Computed values

formula	system	method	remark	quadrupole coupling C_Q of ¹⁷O [MHz]
a-InGaZnO₄ cooled at a rate of 270 × 10¹² K/s	O atom (bonded to 2 In and 1 Ga; to 3 In and 1 Ga without the defect; 2.78 Å from the defect) at interstitial H (charge +1; as a hydroxyl; nearest metals Ga at 2.4 Å, Ga at 2.6 Å, In at 2.7 Å, In at 2.8 Å and Ga at 2.9 Å)	LAK on r²SCAN geometries	such values missed their lab check; a learned potential made the glass	2.82